Computed values

| Compound | Space group | Theory | Largest on-site spin moment [μ_B] |
|---|---|---|---|
| hafnium vanadium oxide (HfVO4) | #14 | HSE06 | 0.809 |
| W4Co2C | Fd-3m | PBE | 0.000 |
| V3S4Se2 | P-3m1 | HSE06 | 1.367 |
| europium iridium carbide (EuIr2C2) | #70 | PBE+U | 6.710 |